DFT results

| Compound | Symmetry | Method | Longest Sn bond length in the first coordination shell [Å] |
|---|---|---|---|
| Ag$_{4}$CdHgSn$_{2}$S$_{4}$Se$_{4}$ | No. 1 | HSE | 2.548 |